Simulation summary

## Ga9 Ir2 Mg3 [Immm, orthorhombic]
r2SCAN meta-GGA results
absorption cross section per unit volume of a small sphere in water from 400 to 700 nm: 11 μm²/μm³
absorption cross section per unit volume of a small sphere in water from 700 to 1350 nm: 4.0 μm²/μm³